LiAlW$_2$O$_8$ (lithium aluminum tungsten oxide) (space group C2/c) by NEVPT2 → vertical excitation energy to the ⁴T2 state of Cr(III) 2.03 eV, ⁴A2→⁴T1(F) transition energy of Cr³⁺ 3.09 eV
Ag$_3$Al$_3$(PO$_4$)$_4$ (space group P$\bar{1}$) by NEVPT2 → vertical excitation energy to the ⁴T2 state of Cr(III) 1.72 eV, ⁴A2→⁴T1(F) transition energy of Cr³⁺ 2.75 eV